Hf5AlPb2 (I4/mcm), (101) surface, 12.3 Å film | optB88-vdW | density of states within about 0.2 eV of the Fermi energy: 0.964 states/eV per atom
SnAuGd (P6_3mc) | HSE06 | density of states within about 0.2 eV of the Fermi energy: 0.120 states/eV per atom | electron spin polarization in an energy window around E_F: 66.55 % | largest local magnetic moment (spin contribution): 7.087 μB
Ta3C2 (R-3c) | HSE03 | density of states within about 0.2 eV of the Fermi energy: 0.392 states/eV per atom
Zn6Ir3Mg2, film with its surfaces parallel to the (100) planes, ~9 Å thick, indexed on the ordered crystal's axes, outermost Mg replaced by In | r²SCAN | density of states within about 0.2 eV of the Fermi energy: 0.457 states/eV per atom
Ni2Sr2As2N (C2/m) | r²SCAN+rVV10 | density of states within about 0.2 eV of the Fermi energy: 0.569 states/eV per atom
Sn2Ag8Mg(100) slab (C2/m), 14.6-Å-thick slab | HSEsol | density of states within about 0.2 eV of the Fermi energy: 0.244 states/eV per atom
AlIr4(110) slab (I4/m), 8.5-Å-thick slab | r²SCAN+SOC | density of states within about 0.2 eV of the Fermi energy: 0.672 states/eV per atom
Sn2AgPd (P-3m1) | r²SCAN | density of states within about 0.2 eV of the Fermi energy: 0.339 states/eV per atom | avg. Fermi velocity v_F: 10.21 10⁵ m/s